When cubic Laves phase Pt2La is calculated with DFT-PBE, the DOS within ~0.2 eV of EF is 0.375 states/eV per atom.

When trigonal TiAgGa2 (P3m1) is calculated with DFT-r2SCAN, the DOS within ~0.2 eV of EF is 0.838 states/eV per atom, the Drude plasma energy ħω_p averaged over directions is 3.490 eV, the ωp (basal plane) is 3.883 eV, the Drude plasma energy ħω_p along the c axis is 2.525 eV, the orientationally averaged ρλ figure of merit is 13.37 10⁻¹⁶ Ω m² and the (ρλ)_ab is 11.32 10⁻¹⁶ Ω m².

When hexagonal HfMoN2 (P-6m2) (on the lattice of HfNbN2) is calculated with DFT-PBEsol, the DOS within ~0.2 eV of EF is 0.637 states/eV per atom, the avg. Fermi velocity vF is 2.952 10⁵ m/s, the Drude plasma energy ħω_p averaged over directions is 4.081 eV, the ωp (basal plane) is 4.242 eV, the Drude plasma energy ħω_p along the c axis is 3.737 eV and the orientationally averaged ρλ figure of merit is 9.350 10⁻¹⁶ Ω m².

We ran DFT-PBEsol on Li (Fm-3m) and found that its DOS within ~0.2 eV of EF is 0.499 states/eV per atom, its avg. Fermi velocity vF is 7.926 10⁵ m/s, its Hill-averaged shear modulus GH is 5.66 GPa, its VRH Young's modulus is 14.90 GPa, its elastic modulus C11 is 16.05 GPa and its elastic modulus C12 is 12.32 GPa. In experiments on Li (Im-3m), the shear modulus is 4.22 GPa. In experiments on Li (phase not stated), the Young's modulus is 11.47 GPa (83 K).

We ran MS2 on MoAs (I41md) and found that its DOS within ~0.2 eV of EF is 0.643 states/eV per atom and its avg. Fermi velocity vF is 3.675 10⁵ m/s.

When WMo5Pt2 (P-4m2) is calculated with DFT-PBEsol, the DOS within ~0.2 eV of EF is 0.911 states/eV per atom, the Hill-averaged shear modulus GH is 99.28 GPa, the VRH Young's modulus is 267.9 GPa, the elastic modulus C11 is 544.5 GPa, the elastic modulus C12 is 172.7 GPa and the elastic modulus C13 is 169.4 GPa.

When LiHg (Pm-3m) (on the lattice of LiPb) is calculated with DFT-PBE, the DOS within ~0.2 eV of EF is 0.382 states/eV per atom and the avg. Fermi velocity vF is 10.38 10⁵ m/s.

When TiLi2Al (Fm-3m) is calculated with DFT (LDA), the DOS within ~0.2 eV of EF is 0.580 states/eV per atom and the avg. Fermi velocity vF is 3.330 10⁵ m/s.

When trigonal TiAg (P-3m1) is calculated with DFT-r2SCAN, the DOS within ~0.2 eV of EF is 0.783 states/eV per atom, the avg. Fermi velocity vF is 2.343 10⁵ m/s, the Drude plasma energy ħω_p averaged over directions is 2.507 eV, the ωp (basal plane) is 2.404 eV, the Drude plasma energy ħω_p along the c axis is 2.701 eV and the orientationally averaged ρλ figure of merit is 18.85 10⁻¹⁶ Ω m².

We ran DFT-PBEsol on CaF2-type PtGa2 (+2.25% shear strain between [110] and [001]) and found that its DOS within ~0.2 eV of EF is 0.385 states/eV per atom, its avg. Fermi velocity vF is 10.41 10⁵ m/s, its Drude plasma energy ħω_p averaged over directions is 8.260 eV, its orientationally averaged ρλ figure of merit is 8.107 10⁻¹⁶ Ω m², its total energy per atom referenced to zero strain is 0.904 meV atom⁻¹ and its shear stress τ is 0.720 GPa.

We ran WC on D022 NbAl3 (I4/mmm) (-1% uniaxial strain along [110]) and found that its DOS within ~0.2 eV of EF is 0.132 states/eV per atom.

We ran AM05 on tetragonal Ge3C (P-4m2) and found that its DOS within ~0.2 eV of EF is 0.110 states/eV per atom.